Simulation summary

According to DD-r2SCANH, a neutral Al vacancy (site 1 of 2) in ScAl3N4 (space group Amm2) (64-atom cell) has a calculated E$_{gap}$ (HOMO-LUMO) of 2.222 eV, a net μ$_{spin}$ per cell of 3 μB and a maximum spin magnetic moment on a single atom of 0.575 μB.

According to LDA, In$_{3}$Ga$_{3}$P$_{4}$As$_{2}$ (space group P1) has a calculated E$_{gap}$ (HOMO-LUMO) of 0.019 eV.

According to rev-vdW-DF2, a substitutional Sb impurity at the Si site (site 5 of 6) in Sn$_{2}$Ge$_{2}$Si$_{3}$ (space group P1) (sublattice concentration 1/12) has a calculated E$_{gap}$ (HOMO-LUMO) of 0.000 eV.

At the LDA level, a neutral As vacancy (site 4 of 5) in As5Te7I (space group P1) (26-atom cell) shows a calculated E$_{gap}$ (HOMO-LUMO) of 0.000 eV.